Calculated properties

DFT-LDA gives the (100) face of CoNi2Si6 (Immm) (7.6 Å thick film) a surface formation energy of 1.8 J/m^2.